Calculated properties

| formula | method | remark | result |
|---|---|---|---|
| GaAs0.125P0.4375Sb0.4375/CdS on InP(110) | HSE06 + spin-orbit coupling | - | hole barrier from the first layer into the second 1.689 eV; computed first layer's gap 0.840 eV; computed second layer's gap 2.087 eV |
| fcc nickel(110)/silicon carbide (110) [F-43m] interface | r2SCAN+rVV10 | this method failed a lab check: work of separation | work of separation 3.58 J/m² |
| Fm-3m Co(100) on P4/nmm Ba2OTe(001) | r2SCAN+rVV10 with HSE06 band edges | this method failed a lab check: a barrier's change between two metals on one substrate | electron barrier -0.02 eV; hole barrier 2.44 eV |
| tetragonal Nb4N5(001)/cubic carbon(100) interface | r2SCAN+rVV10 | - | shortest distance across 1.48 Å; interface dipole -2.41 eV |